According to r²SCAN, RbK₂TlBr₄ in #10 (+3.6% biaxial (001) strain at constant perpendicular cell length) has a mean distance to the nearest neighbour of 3.406 Å, a shortest distance from Rb to its first shell of neighbours of 3.487 Å and a longest distance from Rb to its first shell of neighbours of 3.488 Å.

According to HSE06, LuCuO$_{2}$ in R$\bar{3}$m, rhombohedral (under biaxial strain of +2% in the (10$\bar{1}$0) plane, other dimensions fixed) has a mean distance to the nearest neighbour of 1.957 Å, a shortest distance from Cu to its first shell of neighbours of 1.856 Å and a longest distance from Cu to its first shell of neighbours of 1.856 Å.

According to r²SCAN, ordered W$_{1.5}$Mo$_{0.5}$Ru in P4/mmm, tetragonal (keeping the Nb$_{3}$MoRu$_{2}$ lattice) has a mean distance to the nearest neighbour of 2.724 Å and a mean distance from the W site to its first shell of neighbours of 2.897 Å.

According to r²SCAN, BaAs in P$\bar{6}$m2, hexagonal (keeping the BaSb lattice) has a mean distance to the nearest neighbour of 3.116 Å and a mean distance from the As site to its first shell of neighbours of 2.638 Å.

According to r²SCAN, Ag$_{5}$Li in Pmmm, orthorhombic (keeping the Ag$_{5}$Cu lattice) has a mean distance to the nearest neighbour of 2.818 Å and a mean distance from the Li site to its 12 nearest neighbours of 2.823 Å.

According to r²SCAN, Pd$_{5}$CdSe in P4/mmm, tetragonal (keeping the Pd$_{5}$InSe lattice) has a mean distance to the nearest neighbour of 2.627 Å and a mean distance from the Cd site to its 12 nearest neighbours of 2.852 Å.

According to r2SCAN+D3(BJ), BiGaSb$_{2}$S$_{6}$ in R3m, rhombohedral (keeping the BiInSb$_{2}$S$_{6}$ lattice) has a mean distance to the nearest neighbour of 2.660 Å and a mean distance from the Ga site to its 6 nearest neighbours of 2.611 Å.

According to r²SCAN, HfAuCu in P4/nmm, tetragonal (keeping the HfPdCu lattice) has a mean distance to the nearest neighbour of 2.647 Å and a mean distance from the Au site to its 10 nearest neighbours of 2.829 Å.

According to r²SCAN, Ag$_{2}$CdGeSe$_{2}$Te$_{2}$ in C2, monoclinic ([010] axis strained by +1%, remaining dimensions unchanged) has a mean distance to the nearest neighbour of 2.556 Å, a shortest distance from Te to its first shell of neighbours of 2.622 Å and a longest distance from Te to its first shell of neighbours of 2.869 Å.

According to r²SCAN, rocksalt columbium carbide in Fm$\bar{3}$m, cubic (applied [110]–[001] shear of +5.4%) has a mean distance to the nearest neighbour of 2.241 Å, a shortest distance from C to its first shell of neighbours of 2.241 Å and a longest distance from C to its first shell of neighbours of 2.242 Å.

At the r²SCAN level, Lu$_{2}$Pt$_{2}$Al in Immm, orthorhombic (keeping the Lu$_{2}$Ni$_{2}$Al lattice) shows a mean distance to the nearest neighbour of 2.595 Å and a mean distance from the Pt site to its 10 nearest neighbours of 2.738 Å.

According to r²SCAN, Cs$_{3}$F$_{2}$Br in P$\bar{3}$m1, trigonal (under biaxial strain of -4.5% in the (10$\bar{1}$0) plane, other dimensions fixed) has a mean distance to the nearest neighbour of 3.014 Å, a shortest distance from Cs to its first shell of neighbours of 2.929 Å and a longest distance from Cs to its first shell of neighbours of 3.022 Å.

At the r²SCAN level, AgCu$_{2}$AuSn$_{2}$ in I4mm, tetragonal (applied [110]–[001] shear of +5.4%) shows a mean distance to the nearest neighbour of 2.699 Å and a shortest distance from Ag to its first shell of neighbours of 2.655 Å.

According to r²SCAN, CdZn$_{5}$Se$_{6}$ in P3m1, trigonal (keeping the MgZn$_{5}$Se$_{6}$ lattice) has a mean distance to the nearest neighbour of 2.453 Å and a mean distance from the Cd site to its 4 nearest neighbours of 2.591 Å.

According to r²SCAN, V$_{3}$W$_{5}$ in Im$\bar{3}$m, cubic (keeping the Nb$_{3}$W$_{5}$ lattice) has a mean distance to the nearest neighbour of 2.781 Å and a mean distance from the V site to its 8 nearest neighbours of 2.781 Å.

At the r²SCAN level, K₄SeSO₆ in #156 (-3% biaxial (0001) strain at constant perpendicular cell length) shows a mean distance to the nearest neighbour of 2.000 Å, a shortest distance from O to its first shell of neighbours of 1.526 Å and a longest distance from O to its first shell of neighbours of 1.684 Å.